Calculated properties

HSE06-D3(BJ)//r²SCAN+rVV10 run on hydroxylated wz-ZnO ((10-10)) with surface densities of 3.0 terminal OH, 3.0 bridging OH and 3.0 H2O per nm², reaction O-H* + Ti(OiPr)4 → O-Ti(OiPr)3* + iPrOH (first ligand exchange), surface cell area 1.34 nm² (remark: r2SCAN+rVV10 missed its lab check on barriers; crowded by its periodic images) finished: transition-state energy relative to the adsorbed state = 0.28 eV, apparent barrier referenced to separated reactants = -1.23 eV
rev-vdW-DF2//r²SCAN+rVV10 run on hydroxylated rutile SnO2(110) with 4.7 terminal and 4.7 bridging OH groups per nm², reaction O-SnMe3* + H2O → O-SnMe2(OH)* + CH4 (co-reactant's ligand exchange; following O-H* + SnMe4 → O-SnMe3* + CH4; the grafted Sn is bonded to one O of the surface), surface cell area 1.29 nm² (remark: r2SCAN+rVV10 missed its lab check on barriers; other bonds change too; sensitive to the slab's thickness) finished: transition-state energy relative to the adsorbed state = 1.52 eV, apparent barrier referenced to separated reactants = 0.82 eV, energy barrier of the reverse surface reaction, from adsorbed products = 1.92 eV
HSE06-D3(BJ)//r²SCAN+rVV10 run on In2O3(111) (bixbyite, Ia-3, fluorinated surface, 3.4 F/nm²), ligand transfer F* + HCl → Cl* + HF, which hands Cl to a top In atom (originally bonded to 3 O and 3 F), surface unit cell of 1.78 nm² (remark: r2SCAN+rVV10 missed its lab check on barriers; a barrierless path may exist; the reagent may bind far more strongly at the surface's O) finished: ΔE‡ relative to the adsorbed state = 0.34 eV, highest overall barrier between any state and a later state, with the desorption step counted = 1.00 eV
r²SCAN+rVV10 run on fluorinated bixbyite-phase Y2O3(111), surface F density 9.3 nm⁻², etch step *YF2 + HF(g) → *YF2-F + H (on 1 O) (HF splitting its H-F bond), Y site with starting neighbours O 2.20, O 2.22, O 2.28, O 2.33, F 2.29, F 2.38 Å, cell area 1.94 nm² (remark: not checked against measurements; no saddle was found; the barrier from the intact adsorbed state is unknown; the surface has many forms, and lower ones may exist) finished: barrier height above the first point on the reaction path = 0.00 eV
PBE0-D3(BJ) on r²SCAN+rVV10 geometries run on amorphous phase of SrTiO3, reaction Ti-O + NH3 → Ti-NH2 + H-O of one molecule with one Ti-O bond, at one 1.77 Å bond of the attacked TiO5 unit, selected for low transition-state energy, the leaving O bound to 1 Ti and 3 Sr at 91°, 100° and 147° from the bond (remark: barely checked against measurements; a learned potential made the glass; other bonds change too; probably about 0.2 eV too low, to judge by coupled cluster on molecules; the search is unsure in glasses with a metal; includes the molecule's move from another atom, where it may react more easily; the attacked bond doesn't fully break) finished: activation energy Ea from the lowest-energy pre-reaction state at the bond = 0.35 eV
r²SCAN+rVV10 run on otherwise unpassivated GaN(10-10) surface, reaction SiH4(g) + NH2* → NH(SiH3)* + H2(g) (exchange with a surface group; the molecule's Si atom gives one of its own H atoms to the leaving group, and takes the surface's) at a surface Ga atom, neighbouring N capped by H, 1.32 nm² simulation cell (remark: not checked against measurements; a higher saddle may lie on the way; the reference surface relaxed to a lower form; the saddle covers only a later part of the step; the surface rearranged as it relaxed) finished: activation energy relative to the initial point of the path = 2.60 eV, apparent barrier referenced to separated reactants = 0.36 eV
RPBE//r²SCAN+rVV10 run on bare Ta(110), reaction Mo(CO)6 → Mo(CO)5* + CO* (dissociative adsorption), 1.23 nm² cell (remark: r2SCAN+rVV10 missed its lab check on barriers; a higher saddle may lie on the way; the saddle covers only a later part of the step; the saddle may be that of another motion) finished: transition-state energy relative to the adsorbed state = 1.41 eV, apparent barrier referenced to separated reactants = -4.22 eV
r²SCAN+rVV10 run on Ge(111) with a single hydrogen atom chemisorbed on each first-layer germanium atom, etch step (*Ge)2Ge(OH)2 + H2O(g) + NH3(g) → (*Ge)Ge(OH)3 + *GeH + NH3(g) (H2O breaking the Ge-Ge back bond, with NH3 as the proton's relay; once the site has reacted with 1 H2O), 1.25 nm² supercell (remark: this method missed its lab check on barriers; a higher saddle may lie on the way; the saddle covers only a later part of the step) finished: intrinsic activation barrier (referenced to the adsorbed reactants) = 1.90 eV, ΔE‡ measured from the separated reactants = 0.91 eV
r²SCAN+rVV10 run on ScF3(100) surface at a six-coordinate site, ligand transfer F* + AlCl(CH3)2 → CH3* + AlFCl(CH3), which hands CH3 to a top Sc atom (originally bonded to 6 F), surface unit cell of 1.62 nm² (remark: this method missed its lab check on barriers; a higher saddle may lie on the way) finished: forward activation energy, relative to the initial state (IS) = 0.65 eV, energy of the TS referenced to the separated reactants = -1.70 eV, reverse barrier (from the adsorbed state) = 0.69 eV
HSE06-D3(BJ)//r²SCAN+rVV10 run on α-cristobalite SiO2(101) with 4.9 single Si-OH groups per nm², reaction O-SiHMe2* + O3 → O-SiHMe(OOOMe)* (oxidant's insertion; following O-H* + SiH2Me2 → O-SiHMe2* + H2; the grafted Si is bonded to one O of the surface), surface cell area 1.63 nm² (remark: not checked against measurements; a lower path may exist; a spin crossing wasn't calculated; one determinant describes ozone poorly; other bonds change too) finished: transition-state energy relative to the adsorbed state = 1.13 eV, apparent barrier referenced to separated reactants = 0.86 eV, reverse activation barrier Ea(rev) = 3.89 eV, overall reaction barrier, maximum energy rise from any state to a subsequent state = 1.13 eV
HSE06-D3(BJ)//r²SCAN+rVV10 run on amorphous Si3N4 functionalized with NH2 (4.3/nm²) and NH (4.3/nm²), etch step (*N)2(*NH)SiF + HF(g) → (*N)(*NH)SiF2 + *NH (HF breaking the Si-N back bond (to *N)), Si site with initial bond lengths Si-F 1.61 Å and Si-N 1.70, 1.78, 1.82 Å, breaking the 1.78 Å bond, 1.16 nm² cell (remark: r2SCAN+rVV10 missed its lab check on barriers; a higher saddle may lie on the way; a proton is already shared or passed in the adsorbed state; its edge-sharing tetrahedra may be unusually reactive; one patch of a glass that a learned potential made; one site of one small amorphous model; the surface is metastable, as it has a lower form) finished: intrinsic activation barrier (referenced to the adsorbed reactants) = 1.52 eV
PBE0-D3(BJ) on r²SCAN+rVV10 geometries run on amorphous phase of InGaZnO4, reaction Ga-O + CH3OH → Ga-OCH3 + H-O of one molecule with one Ga-O bond, for one 1.84 Å Ga–O bond chosen for its low-energy transition state, attacked Ga coordinated by 4 O, leaving O by 3 Ga, Ga–O–Ga angles 114° and 152° to that bond (remark: barely checked against measurements; a learned potential made the glass; other bonds change too; probably about 0.2 eV too low, to judge by coupled cluster on molecules; the search is unsure in glasses with a metal; includes the molecule's move from another atom, where it may react more easily; the attacked bond doesn't fully break; a higher saddle may lie on the way) finished: activation energy Ea from the lowest-energy pre-reaction state at the bond = 0.46 eV
RPBE//r²SCAN+rVV10 run on WC(0001)-W termination, bare, etch step CHF3(g) → CHF2 (on 3 W) + F (on 3 W) (CHF3 breaking its C-F bond), surface unit cell of 0.88 nm² (remark: not checked against measurements) finished: ΔE‡ relative to the adsorbed state = 1.33 eV, energy of the TS referenced to the separated reactants = 1.56 eV, barrier height for the reverse reaction = 2.16 eV, overall activation energy, taken as the largest climb from any state to a later one = 1.56 eV
r²SCAN+rVV10 run on bare AlSb(110) surface, reaction Si2H6(g) → SiH3* + SiH3* (dissociative adsorption; SiH3 goes to the Sb atom and SiH3 to the Al atom) at two bonded surface atoms (bare Al and bare Sb), surface cell area 1.61 nm² (remark: this method missed its lab check on barriers) finished: transition-state energy relative to the adsorbed state = 1.43 eV, apparent barrier referenced to separated reactants = 0.76 eV, reverse activation barrier Ea(rev) = 1.62 eV, overall reaction barrier, maximum energy rise from any state to a subsequent state = 1.43 eV
r²SCAN+rVV10 run on bare InAs(110), reaction Ti(NMe2)4 → Ti(NMe2)3* + NMe2* (dissociative adsorption), 1.57 nm² cell (remark: this method missed its lab check on barriers; a higher saddle may lie on the way; the saddle covers only a later part of the step) finished: transition-state energy relative to the adsorbed state = 0.51 eV, apparent barrier referenced to separated reactants = -0.82 eV, overall reaction barrier, maximum energy rise from any state to a subsequent state = 0.51 eV
RPBE//r²SCAN+rVV10 run on F-Si(100) surface (2×1, 1 F on each dimer atom), etch step (*Si)2(*SiF)SnF + HF(g) → (*Si)2SnF2 + *SiHF (HF breaking the Sn-Si dimer bond; Sn in place of the reacting Si atom), 1.18 nm² supercell (remark: r2SCAN+rVV10 missed its lab check on barriers) finished: intrinsic activation barrier (referenced to the adsorbed reactants) = 1.37 eV